We ran r²SCAN on Cs2HgGeSe4 (I-42m) (uniaxial strain ε = -1.2% along [110]) and found that its strain-induced change in total energy is 0.245 meV per atom and its σ (uniaxial, tension positive) is -0.196 GPa.